Simulation summary

At the DFT-PBEsol level, ZrTi2N3 (R32) shows a resistivity ρ at 300 K of 18.7 μΩ cm.